Calculated properties

| compound | symmetry | functional | remark | result |
|---|---|---|---|---|
| WRu3O8 | P2/m | PBEsol | doubtful: it includes the strain energy of another functional's geometry | E_f -1.3 eV per atom |
| PtNiGe2 | P21/m | PBE | - | density of states within about 0.2 eV of the Fermi energy 0.352 states/eV per atom |